Simulation summary

| Formula | Symmetry | Method | Result |
|---|---|---|---|
| hexagonal BCLi | P6_3/mmc, No. 194 | HSE06+D3 | magnetization M 0.0 μ_B/atom |
| orthorhombic Cu2PbTm2 | Cmmm, No. 65 | r2SCAN | enthalpy of formation -0.4 eV atom⁻¹ |